First-principles data

Ga2ZnY3 [P4/mmm] by r²SCAN → bulk modulus 70 GPa
sillenite GaBi12O20 by r²SCAN → bulk modulus 60 GPa
C7H8O2S [P-1] by r²SCAN+rVV10 → bulk modulus 14 GPa
Al8SiO14 [Pmc21] by r²SCAN → bulk modulus 124 GPa
Ba2Ti6O13 [C2/m] by r²SCAN+U → bulk modulus 137 GPa
BaRhIrB2 [I-4m2] by r²SCAN → bulk modulus 103 GPa
Mg4Ag5Au [C2/m] by r²SCAN → bulk modulus 80 GPa
NiFeBaAs2 [I-4m2] by r²SCAN → bulk modulus 67 GPa